Computed values

NaInSiO4 (I-4) by TASK → electron effective mass 0.59 m_0
VSi2I6 (C2/m, #12) by N12 → electron effective mass 0.41 m_0
Ag2LuGaSe2Te2 (C2, #5) by r2SCAN+D3(BJ)-ATM → electron effective mass 0.22 m_0
LiScTe2 (R-3m, #166) by mTASK → electron effective mass 0.54 m_0
CaMgZn2Bi2N6 (P1) by DFT-r2SCAN (remark: doubtful: the gap is so narrow that the bands may be inverted) → electron effective mass 0.09 m_0
CaPbTe2 (R-3m, #166) by DFT-PBEsol → electron effective mass 0.18 m_0
MgCdZn2Se3S (Cm, #8) by DFT-r2SCAN → electron effective mass 0.16 m_0
Fr2K2BrCl3 (Pm, #6) by DFT-HSE06 → electron effective mass 0.39 m_0